Relaxed structures from a DFT study of Al on Si's site at the Si core of the Frank partial of vacancy type in SiC (P63mc)

They can include metastable forms and reference structures, such as a clean host or a free molecule. Learned potentials proposed many of the starting structures, and made any amorphous part.

The defect in the perfect supercell (AlC384Si383, net moment 0.9 μB), relaxed in r2SCAN:
768
Lattice="15.992 -20.1532 0 15.992 20.1532 0 0 0 12.3107" pbc="T T T"
C 15.991 -18.182 -0.001
Si 17.757 -17.625 0.003
C 17.779 -15.725 0.001
Si 15.992 -15.119 -0.001
C 10.661 -13.226 -0.001
C 15.992 -13.225 0
C 21.323 -13.227 0.001
Si 14.215 -12.595 -0.001
Si 19.545 -12.595 0
C 8.884 -10.702 0
C 14.215 -10.699 0
C 19.546 -10.7 0
Si 10.661 -10.077 0
Si 15.992 -10.077 0
Si 21.323 -10.077 0
C 10.661 -8.188 0
C 15.992 -8.188 0
C 21.323 -8.189 -0.001
Si 7.108 -7.559 0
Si 12.438 -7.558 0
Si 17.769 -7.558 0
Si 23.1 -7.558 -0.001
C 7.108 -5.665 0
C 12.438 -5.663 0
C 17.769 -5.663 -0.001
C 23.1 -5.664 -0.001
Si 5.33 -5.04 0
Si 10.661 -5.04 0
Si 15.992 -5.039 -0.001
Si 21.323 -5.04 -0.001
C 5.332 -3.153 0.001
C 10.662 -3.151 0.001
C 15.992 -3.151 0
C 21.323 -3.151 -0.001
Si 3.551 -2.521 0.001
Si 8.884 -2.52 0.001
Si 14.215 -2.52 0
Si 19.546 -2.52 -0.001
C 3.554 -0.628 0.003
C 8.886 -0.625 0.002
C 14.216 -0.625 0
C 19.546 -0.625 -0.001
Al 0.002 -0.006 0.006
Si 5.326 -0.003 0.004
Si 10.662 -0.002 0.001
Si 15.992 -0.001 0
Si 21.323 -0.001 -0.001
Si 26.654 -0.002 -0.001
C 5.33 1.887 0.002
C 10.662 1.887 0.001
C 15.992 1.887 0
C 21.323 1.887 -0.001
Si 7.106 2.518 0.002
Si 12.438 2.518 0.001
Si 17.769 2.518 0
Si 23.101 2.518 -0.001
Si 28.435 2.517 -0.001
C 7.108 4.413 0.001
C 12.438 4.412 0
C 17.769 4.412 -0.001
C 23.1 4.413 -0.001
C 28.431 4.416 -0.001
Si 5.329 5.037 0.001
Si 10.661 5.037 0
Si 15.992 5.036 -0.001
Si 21.323 5.037 -0.001
C 10.661 6.925 0
C 15.992 6.924 0
C 21.323 6.925 -0.001
Si 8.884 7.556 0
Si 14.215 7.556 0
Si 19.546 7.556 0
Si 24.877 7.557 -0.001
C 14.215 9.449 0
C 19.546 9.45 0
C 8.884 9.451 0
Si 10.661 10.074 0
Si 15.992 10.074 0
Si 21.323 10.074 0
C 10.661 11.962 -0.001
C 15.992 11.961 0
C 21.323 11.961 0
Si 12.438 12.594 -0.001
Si 17.768 12.595 0.001
C 17.768 14.487 0
Si 15.991 15.122 -0.001
C 15.992 17.008 0.001
Si 15.111 -17.625 1.53
C 15.099 -15.725 1.547
Si 13.327 -15.112 1.539
Si 18.658 -15.112 1.538
C 13.325 -13.223 1.539
C 18.659 -13.222 1.541
Si 11.55 -12.595 1.538
Si 16.88 -12.595 1.538
C 11.549 -10.7 1.539
C 16.881 -10.699 1.539
C 22.211 -10.701 1.539
Si 7.996 -10.078 1.539
Si 13.327 -10.077 1.539
Si 18.657 -10.077 1.539
C 7.996 -8.19 1.539
C 13.326 -8.188 1.539
C 18.657 -8.188 1.539
C 23.988 -8.19 1.538
Si 9.773 -7.558 1.539
Si 15.103 -7.558 1.539
Si 20.434 -7.558 1.538
Si 25.765 -7.559 1.538
C 9.773 -5.663 1.539
C 15.104 -5.663 1.538
C 20.434 -5.663 1.538
C 25.765 -5.665 1.537
Si 7.996 -5.04 1.539
Si 13.327 -5.039 1.539
Si 18.657 -5.039 1.538
Si 23.989 -5.04 1.537
C 2.671 -3.161 1.541
C 7.997 -3.152 1.54
C 13.327 -3.151 1.539
C 18.657 -3.151 1.538
C 23.988 -3.151 1.538
C 29.315 -3.161 1.542
Si 6.219 -2.52 1.54
Si 11.55 -2.52 1.539
Si 16.881 -2.52 1.538
Si 22.211 -2.52 1.537
Si 27.542 -2.518 1.538
C 6.222 -0.626 1.541
C 11.551 -0.625 1.54
C 16.881 -0.625 1.539
C 22.21 -0.626 1.538
C 27.527 -0.626 1.546
Si 7.996 -0.002 1.541
Si 13.327 -0.002 1.539
Si 18.658 -0.001 1.538
Si 23.988 -0.001 1.538
Si 29.317 -0.007 1.531
C 2.665 1.887 1.54
C 7.996 1.887 1.54
C 13.327 1.887 1.539
C 18.658 1.887 1.538
C 23.988 1.887 1.538
C 29.319 1.888 1.538
Si 4.438 2.517 1.541
Si 9.773 2.518 1.54
Si 15.104 2.518 1.539
Si 20.435 2.518 1.538
Si 25.767 2.518 1.538
C 4.444 4.414 1.541
C 9.773 4.413 1.539
C 15.103 4.412 1.538
C 20.434 4.412 1.538
C 25.765 4.413 1.538
Si 7.995 5.037 1.539
Si 13.326 5.036 1.539
Si 18.658 5.036 1.538
Si 23.989 5.037 1.538
C 7.996 6.925 1.539
C 13.327 6.924 1.539
C 18.657 6.924 1.538
C 23.988 6.925 1.538
Si 6.218 7.557 1.539
Si 11.55 7.556 1.539
Si 16.881 7.556 1.538
Si 22.212 7.556 1.538
C 11.55 9.45 1.539
C 16.881 9.449 1.539
C 22.211 9.45 1.539
Si 7.996 10.075 1.539
Si 13.327 10.074 1.539
Si 18.657 10.074 1.539
C 13.327 11.961 1.538
C 18.658 11.962 1.539
Si 15.104 12.595 1.538
Si 20.435 12.593 1.539
C 15.103 14.487 1.538
C 20.436 14.485 1.539
Si 13.326 15.111 1.538
Si 18.658 15.112 1.539
Si 16.886 17.643 1.549
C 0.933 -0.658 1.614
Si 2.66 -0.009 1.554
C 15.992 -18.266 3.077
Si 17.767 -17.636 3.077
C 17.769 -15.737 3.078
Si 15.99 -15.112 3.078
C 10.661 -13.227 3.077
C 15.993 -13.222 3.079
C 21.323 -13.227 3.079
Si 14.215 -12.595 3.077
Si 19.546 -12.594 3.079
C 8.884 -10.702 3.078
C 14.215 -10.699 3.078
C 19.546 -10.699 3.078
Si 10.661 -10.077 3.078
Si 15.992 -10.077 3.078
Si 21.323 -10.077 3.078
C 10.661 -8.189 3.078
C 15.992 -8.188 3.078
C 21.323 -8.189 3.077
Si 7.108 -7.559 3.078
Si 12.438 -7.558 3.078
Si 17.769 -7.558 3.078
Si 23.1 -7.558 3.077
C 7.108 -5.665 3.078
C 12.438 -5.663 3.078
C 17.769 -5.663 3.077
C 23.099 -5.664 3.076
Si 5.33 -5.04 3.078
Si 10.661 -5.04 3.078
Si 15.992 -5.039 3.077
Si 21.323 -5.04 3.076
Si 26.654 -5.041 3.076
C 5.334 -3.153 3.08
C 10.662 -3.151 3.078
C 15.992 -3.151 3.077
C 21.322 -3.151 3.076
C 26.651 -3.153 3.077
Si 3.555 -2.518 3.078
Si 8.885 -2.52 3.078
Si 14.215 -2.52 3.078
Si 19.546 -2.52 3.077
Si 24.876 -2.52 3.076
C 3.572 -0.625 3.088
C 8.886 -0.625 3.079
C 14.216 -0.625 3.078
C 19.546 -0.625 3.077
C 24.871 -0.626 3.079
C 30.208 -0.628 3.076
Si 0.013 -0.009 3.078
Si 5.337 -0.001 3.084
Si 10.662 -0.001 3.079
Si 15.992 -0.001 3.078
Si 21.323 -0.001 3.077
Si 26.65 0 3.08
C 5.333 1.888 3.08
C 10.662 1.887 3.078
C 15.992 1.887 3.077
C 21.323 1.887 3.077
C 26.652 1.888 3.077
Si 7.107 2.519 3.079
Si 12.438 2.518 3.078
Si 17.769 2.518 3.077
Si 23.1 2.519 3.077
Si 28.434 2.518 3.074
C 7.108 4.413 3.079
C 12.438 4.412 3.078
C 17.769 4.412 3.077
C 23.1 4.413 3.077
C 28.429 4.414 3.078
Si 5.33 5.037 3.078
Si 10.661 5.037 3.078
Si 15.992 5.036 3.077
Si 21.323 5.037 3.077
Si 26.654 5.037 3.076
C 10.661 6.925 3.078
C 15.992 6.924 3.077
C 21.323 6.925 3.077
Si 8.884 7.556 3.078
Si 14.215 7.556 3.077
Si 19.546 7.556 3.077
Si 24.877 7.557 3.077
C 14.215 9.449 3.077
C 19.546 9.45 3.078
C 8.884 9.45 3.078
Si 10.661 10.074 3.077
Si 15.992 10.074 3.078
Si 21.323 10.074 3.078
C 10.661 11.962 3.077
C 15.992 11.961 3.077
C 21.323 11.962 3.078
Si 12.438 12.593 3.078
Si 17.769 12.594 3.078
C 12.437 14.485 3.078
C 17.769 14.486 3.078
Si 15.99 15.112 3.078
C 15.99 16.992 3.082
Si 14.216 17.632 3.074
Si 15.106 -17.635 4.614
C 15.103 -15.738 4.617
Si 13.327 -15.116 4.615
Si 18.656 -15.116 4.616
C 13.327 -13.226 4.616
C 18.658 -13.226 4.617
Si 11.55 -12.596 4.616
Si 16.881 -12.594 4.617
C 11.55 -10.701 4.616
C 16.881 -10.699 4.617
C 22.211 -10.702 4.617
Si 7.996 -10.078 4.617
Si 13.327 -10.077 4.617
Si 18.658 -10.077 4.617
C 7.996 -8.19 4.617
C 13.327 -8.188 4.617
C 18.657 -8.188 4.616
C 23.988 -8.19 4.616
Si 9.773 -7.558 4.617
Si 15.104 -7.557 4.617
Si 20.434 -7.558 4.616
Si 25.765 -7.559 4.616
C 9.773 -5.664 4.617
C 15.104 -5.663 4.616
C 20.434 -5.663 4.615
C 25.764 -5.665 4.615
Si 7.996 -5.04 4.617
Si 13.327 -5.039 4.616
Si 18.657 -5.039 4.616
Si 23.988 -5.04 4.615
C 2.665 -3.152 4.617
C 7.998 -3.152 4.618
C 13.327 -3.151 4.617
C 18.657 -3.151 4.616
C 23.987 -3.152 4.615
C 29.317 -3.154 4.616
Si 6.22 -2.52 4.618
Si 11.55 -2.52 4.617
Si 16.881 -2.52 4.616
Si 22.211 -2.52 4.615
Si 27.542 -2.52 4.614
C 0.888 -0.625 4.63
C 6.227 -0.626 4.622
C 11.551 -0.625 4.617
C 16.881 -0.625 4.616
C 22.209 -0.626 4.616
C 27.54 -0.626 4.616
Si 2.666 -0.003 4.619
Si 7.999 -0.001 4.62
Si 13.327 -0.001 4.617
Si 18.657 -0.001 4.616
Si 23.987 -0.001 4.617
Si 29.322 -0.002 4.613
C 2.665 1.887 4.618
C 7.997 1.887 4.618
C 13.327 1.887 4.617
C 18.657 1.887 4.616
C 23.988 1.888 4.615
C 29.319 1.887 4.615
Si 4.441 2.518 4.618
Si 9.773 2.518 4.618
Si 15.104 2.518 4.617
Si 20.434 2.518 4.616
Si 25.766 2.519 4.616
C 4.442 4.413 4.617
C 9.773 4.413 4.617
C 15.104 4.412 4.616
C 20.434 4.413 4.616
C 25.764 4.414 4.616
Si 7.995 5.037 4.617
Si 13.327 5.036 4.616
Si 18.657 5.036 4.616
Si 23.988 5.037 4.615
C 7.996 6.925 4.617
C 13.327 6.924 4.616
C 18.657 6.924 4.616
C 23.988 6.926 4.616
Si 6.219 7.557 4.617
Si 11.55 7.556 4.616
Si 16.881 7.556 4.616
Si 22.211 7.556 4.616
C 11.55 9.45 4.616
C 16.881 9.449 4.616
C 22.211 9.451 4.617
Si 7.996 10.075 4.617
Si 13.327 10.073 4.616
Si 18.657 10.074 4.617
C 13.326 11.96 4.616
C 18.658 11.962 4.617
Si 15.103 12.592 4.617
Si 20.434 12.595 4.617
C 15.102 14.484 4.617
C 20.434 14.489 4.617
Si 13.326 15.112 4.615
Si 18.656 15.114 4.616
Si 16.878 17.635 4.616
C 15.99 -18.264 6.155
Si 17.768 -17.636 6.157
C 17.769 -15.739 6.156
Si 15.991 -15.116 6.155
C 10.662 -13.227 6.155
C 15.993 -13.226 6.155
C 21.323 -13.227 6.156
Si 14.216 -12.596 6.155
Si 19.545 -12.596 6.155
C 8.885 -10.702 6.155
C 14.215 -10.7 6.155
C 19.546 -10.701 6.155
Si 10.662 -10.078 6.155
Si 15.992 -10.076 6.155
Si 21.323 -10.078 6.155
C 10.661 -8.189 6.155
C 15.992 -8.188 6.155
C 21.323 -8.189 6.155
Si 7.107 -7.558 6.156
Si 12.438 -7.558 6.155
Si 17.769 -7.557 6.155
Si 23.099 -7.559 6.155
C 7.108 -5.664 6.156
C 12.438 -5.663 6.155
C 17.769 -5.662 6.155
C 23.099 -5.664 6.154
Si 5.33 -5.039 6.156
Si 10.661 -5.04 6.155
Si 15.992 -5.039 6.155
Si 21.323 -5.04 6.154
Si 26.653 -5.041 6.153
C 5.331 -3.152 6.157
C 10.663 -3.151 6.156
C 15.992 -3.151 6.155
C 21.322 -3.151 6.154
C 26.652 -3.153 6.153
Si 3.552 -2.519 6.156
Si 8.886 -2.52 6.156
Si 14.215 -2.52 6.155
Si 19.546 -2.52 6.154
Si 24.876 -2.52 6.153
C 3.557 -0.626 6.158
C 8.889 -0.625 6.157
C 14.216 -0.625 6.156
C 19.545 -0.625 6.154
C 24.875 -0.626 6.154
C 30.205 -0.626 6.154
Si 0 0 6.156
Si 5.332 -0.001 6.158
Si 10.664 -0.001 6.157
Si 15.992 -0.001 6.155
Si 21.322 -0.001 6.155
Si 26.655 -0.001 6.154
C 5.331 1.887 6.157
C 10.662 1.887 6.156
C 15.992 1.887 6.155
C 21.322 1.887 6.154
C 26.653 1.887 6.154
Si 7.107 2.518 6.157
Si 12.439 2.518 6.156
Si 17.769 2.518 6.155
Si 23.1 2.519 6.154
Si 28.433 2.518 6.155
C 7.108 4.413 6.156
C 12.438 4.412 6.155
C 17.769 4.412 6.155
C 23.099 4.413 6.154
C 28.43 4.413 6.154
Si 5.329 5.037 6.156
Si 10.661 5.037 6.155
Si 15.992 5.036 6.155
Si 21.323 5.037 6.154
Si 26.654 5.037 6.154
C 10.661 6.925 6.155
C 15.992 6.924 6.155
C 21.323 6.925 6.155
Si 8.884 7.556 6.155
Si 14.215 7.555 6.155
Si 19.546 7.556 6.155
Si 24.877 7.557 6.155
C 14.215 9.449 6.155
C 19.546 9.45 6.155
C 8.884 9.451 6.155
Si 10.661 10.074 6.155
Si 15.992 10.073 6.155
Si 21.323 10.075 6.155
C 10.661 11.962 6.154
C 15.992 11.96 6.155
C 21.323 11.963 6.155
Si 12.438 12.593 6.155
Si 17.769 12.594 6.155
C 12.437 14.487 6.154
C 17.768 14.488 6.155
Si 15.99 15.112 6.154
C 15.99 16.998 6.155
Si 14.214 17.633 6.153
Si 15.105 -17.635 7.698
C 15.103 -15.738 7.693
Si 13.327 -15.117 7.693
Si 18.655 -15.116 7.696
C 13.327 -13.226 7.694
C 18.658 -13.226 7.694
Si 11.55 -12.596 7.694
Si 16.881 -12.594 7.693
C 11.55 -10.701 7.694
C 16.881 -10.699 7.694
C 22.211 -10.702 7.694
Si 7.996 -10.078 7.694
Si 13.327 -10.077 7.694
Si 18.658 -10.077 7.694
C 7.996 -8.19 7.694
C 13.327 -8.188 7.694
C 18.657 -8.188 7.694
C 23.988 -8.19 7.693
Si 9.773 -7.558 7.694
Si 15.104 -7.557 7.694
Si 20.434 -7.558 7.694
Si 25.765 -7.559 7.693
C 9.773 -5.664 7.694
C 15.104 -5.663 7.694
C 20.434 -5.663 7.693
C 25.764 -5.665 7.692
Si 7.996 -5.04 7.694
Si 13.327 -5.039 7.694
Si 18.657 -5.039 7.693
Si 23.988 -5.04 7.692
C 2.665 -3.152 7.695
C 7.997 -3.152 7.695
C 13.327 -3.151 7.694
C 18.657 -3.151 7.694
C 23.987 -3.152 7.692
C 29.317 -3.154 7.691
Si 6.219 -2.52 7.695
Si 11.55 -2.52 7.695
Si 16.881 -2.52 7.694
Si 22.211 -2.52 7.692
Si 27.541 -2.52 7.692
C 0.887 -0.626 7.681
C 6.225 -0.626 7.695
C 11.551 -0.625 7.696
C 16.881 -0.625 7.694
C 22.209 -0.626 7.692
C 27.539 -0.626 7.692
Si 2.664 -0.002 7.698
Si 7.999 -0.001 7.696
Si 13.328 -0.001 7.695
Si 18.657 -0.001 7.694
Si 23.986 -0.001 7.692
Si 29.32 -0.002 7.697
C 2.665 1.887 7.696
C 7.997 1.887 7.695
C 13.327 1.887 7.695
C 18.657 1.887 7.694
C 23.987 1.888 7.692
C 29.318 1.887 7.693
Si 4.441 2.518 7.697
Si 9.773 2.518 7.695
Si 15.104 2.518 7.694
Si 20.434 2.518 7.694
Si 25.766 2.519 7.693
C 4.442 4.413 7.695
C 9.773 4.413 7.695
C 15.104 4.412 7.694
C 20.434 4.413 7.693
C 25.764 4.414 7.693
Si 7.995 5.037 7.694
Si 13.327 5.036 7.694
Si 18.658 5.036 7.693
Si 23.988 5.037 7.693
C 7.996 6.925 7.694
C 13.327 6.924 7.694
C 18.657 6.924 7.694
C 23.988 6.926 7.693
Si 6.219 7.557 7.694
Si 11.55 7.556 7.694
Si 16.881 7.556 7.694
Si 22.211 7.556 7.693
C 11.549 9.449 7.694
C 16.881 9.449 7.694
C 22.211 9.451 7.694
Si 7.996 10.075 7.694
Si 13.327 10.073 7.694
Si 18.657 10.074 7.694
C 13.326 11.96 7.693
C 18.657 11.962 7.694
Si 15.103 12.592 7.693
Si 20.434 12.595 7.695
C 15.102 14.484 7.692
C 20.434 14.489 7.695
Si 13.326 15.112 7.692
Si 18.655 15.114 7.695
Si 16.877 17.634 7.693
C 15.991 -18.265 9.233
Si 17.766 -17.636 9.238
C 17.768 -15.737 9.235
Si 15.99 -15.112 9.232
C 10.661 -13.227 9.232
C 15.993 -13.222 9.231
C 21.323 -13.227 9.233
Si 14.215 -12.595 9.233
Si 19.545 -12.595 9.232
C 8.884 -10.702 9.233
C 14.215 -10.699 9.233
C 19.546 -10.7 9.232
Si 10.661 -10.077 9.233
Si 15.992 -10.077 9.233
Si 21.323 -10.077 9.233
C 10.661 -8.189 9.233
C 15.992 -8.188 9.233
C 21.323 -8.189 9.232
Si 7.107 -7.559 9.233
Si 12.438 -7.558 9.233
Si 17.769 -7.558 9.233
Si 23.1 -7.558 9.232
C 7.108 -5.664 9.233
C 12.438 -5.663 9.233
C 17.769 -5.663 9.232
C 23.099 -5.664 9.232
Si 5.33 -5.04 9.233
Si 10.661 -5.04 9.233
Si 15.992 -5.039 9.232
Si 21.323 -5.04 9.232
Si 26.653 -5.041 9.23
C 5.333 -3.153 9.234
C 10.662 -3.151 9.234
C 15.992 -3.151 9.233
C 21.323 -3.151 9.232
C 26.651 -3.154 9.23
Si 3.554 -2.518 9.234
Si 8.885 -2.52 9.234
Si 14.216 -2.52 9.233
Si 19.546 -2.52 9.232
Si 24.876 -2.52 9.23
C 3.569 -0.625 9.228
C 8.886 -0.625 9.235
C 14.216 -0.625 9.233
C 19.546 -0.625 9.232
C 24.87 -0.626 9.228
C 30.205 -0.629 9.232
Si 0.009 -0.007 9.236
Si 5.336 0 9.234
Si 10.662 -0.002 9.235
Si 15.992 -0.001 9.233
Si 21.323 -0.001 9.232
Si 26.648 -0.001 9.228
C 5.332 1.888 9.234
C 10.662 1.887 9.234
C 15.992 1.887 9.233
C 21.323 1.887 9.232
C 26.652 1.888 9.23
Si 7.107 2.519 9.235
Si 12.438 2.518 9.234
Si 17.769 2.518 9.233
Si 23.1 2.518 9.232
Si 28.433 2.517 9.236
C 7.108 4.413 9.233
C 12.438 4.412 9.233
C 17.769 4.412 9.232
C 23.1 4.413 9.232
C 28.429 4.414 9.232
Si 5.33 5.037 9.234
Si 10.661 5.037 9.233
Si 15.992 5.036 9.233
Si 21.323 5.037 9.232
Si 26.654 5.037 9.232
C 10.661 6.925 9.233
C 15.992 6.924 9.233
C 21.323 6.925 9.232
Si 8.884 7.556 9.233
Si 14.215 7.556 9.233
Si 19.546 7.556 9.232
Si 24.877 7.557 9.232
C 14.215 9.449 9.233
C 19.546 9.45 9.233
C 8.884 9.45 9.233
Si 10.661 10.074 9.233
Si 15.992 10.074 9.233
Si 21.323 10.074 9.233
C 10.661 11.962 9.232
C 15.992 11.961 9.233
C 21.323 11.962 9.233
Si 12.438 12.592 9.232
Si 17.769 12.594 9.233
C 12.437 14.484 9.23
C 17.768 14.486 9.233
Si 15.989 15.11 9.231
C 15.989 16.991 9.228
Si 14.214 17.631 9.232
C 0.932 -0.66 10.694
Si 15.109 -17.625 10.783
C 15.098 -15.725 10.763
Si 13.327 -15.112 10.769
Si 18.658 -15.112 10.773
C 13.325 -13.222 10.771
C 18.659 -13.223 10.771
Si 11.549 -12.595 10.771
Si 16.88 -12.595 10.772
C 11.549 -10.7 10.772
C 16.881 -10.699 10.772
C 22.211 -10.702 10.772
Si 7.996 -10.078 10.772
Si 13.327 -10.077 10.772
Si 18.657 -10.077 10.772
C 7.996 -8.19 10.772
C 13.326 -8.188 10.772
C 18.657 -8.188 10.771
C 23.988 -8.19 10.771
Si 9.773 -7.558 10.772
Si 15.103 -7.558 10.772
Si 20.434 -7.558 10.771
Si 25.765 -7.559 10.771
C 9.773 -5.663 10.772
C 15.104 -5.663 10.771
C 20.434 -5.663 10.771
C 25.765 -5.665 10.77
Si 7.995 -5.04 10.772
Si 13.326 -5.039 10.772
Si 18.658 -5.039 10.771
Si 23.989 -5.04 10.77
C 2.671 -3.161 10.773
C 7.997 -3.152 10.773
C 13.327 -3.151 10.772
C 18.657 -3.151 10.771
C 23.988 -3.151 10.77
C 29.314 -3.162 10.765
Si 6.218 -2.52 10.773
Si 11.55 -2.52 10.772
Si 16.881 -2.52 10.771
Si 22.211 -2.52 10.77
Si 27.541 -2.519 10.767
C 6.221 -0.626 10.774
C 11.551 -0.625 10.773
C 16.881 -0.625 10.772
C 22.21 -0.626 10.771
C 27.524 -0.626 10.759
Si 2.66 -0.007 10.77
Si 7.996 -0.002 10.775
Si 13.327 -0.002 10.773
Si 18.658 -0.001 10.772
Si 23.988 -0.001 10.77
Si 29.312 -0.008 10.78
C 2.664 1.888 10.774
C 7.996 1.887 10.773
C 13.327 1.887 10.772
C 18.658 1.887 10.771
C 23.988 1.887 10.77
C 29.318 1.888 10.77
Si 4.438 2.518 10.774
Si 9.773 2.518 10.773
Si 15.104 2.518 10.772
Si 20.435 2.518 10.771
Si 25.767 2.518 10.771
C 4.444 4.414 10.772
C 9.773 4.413 10.772
C 15.104 4.412 10.772
C 20.434 4.412 10.771
C 25.765 4.413 10.771
Si 7.995 5.037 10.772
Si 13.326 5.036 10.772
Si 18.658 5.036 10.771
Si 23.989 5.037 10.771
C 7.996 6.925 10.772
C 13.327 6.924 10.772
C 18.657 6.924 10.771
C 23.988 6.925 10.771
Si 6.218 7.557 10.772
Si 11.55 7.556 10.772
Si 16.881 7.556 10.771
Si 22.212 7.556 10.771
C 11.55 9.45 10.772
C 16.881 9.449 10.772
C 22.211 9.45 10.771
Si 7.996 10.075 10.772
Si 13.327 10.074 10.772
Si 18.657 10.074 10.772
C 13.326 11.961 10.771
C 18.657 11.962 10.772
Si 15.104 12.594 10.772
Si 20.435 12.593 10.772
C 15.103 14.486 10.772
C 20.436 14.486 10.772
Si 13.326 15.11 10.768
Si 18.657 15.111 10.772
Si 16.884 17.64 10.758
Si 26.655 -5.04 12.309
C 26.653 -3.152 12.309
Si 24.877 -2.52 12.309
C 30.115 -0.66 12.307
C 24.873 -0.626 12.309
C 26.653 1.887 12.309
Si 26.656 5.037 12.309
C 12.438 14.486 12.309
Si 14.201 17.64 12.306
